First-principles data

Calculations on [Sn(C<sub>6</sub>H<sub>5</sub>O<sub>2</sub>)(H<sub>2</sub>O)<sub>2</sub>]+ in aqueous media (distorted seesaw, singlet, ligand bound by 1 phenolic O and 1 phenolic OH, protonated at coordinated phenolic O; ligand, in any protonation state: catecholate) with B3LYP-D4/C-PCM with no outer waters yield a bond length from Sn to the ligand's phenolic O of 2.103 Å, a bond length from Sn to the ligand's phenolic OH of 2.520 Å, a shortest bond length from Sn to water of 2.385 Å and a longest bond length from Sn to water of 2.426 Å.